Computed values

hexagonal N2O5 (space group P63/mmc) / r²SCAN+rVV10 / ΔHf -0.07 eV atom⁻¹; vs measured: N2O5 (solid, P63/mmc): formation enthalpy -41.8 kJ/mol, or -0.0619 eV/atom (298 K)
monoclinic Cs3SiSe3 (space group C2/m) / r²SCAN / atomic volume 38.7 Å3/atom
rhombohedral LiBeAlO3 (space group R3m) / r²SCAN / atomic volume 7.6 Å3/atom
rhombohedral CuIn2WO4 (space group R3) / r²SCAN / atomic volume 14.3 Å3/atom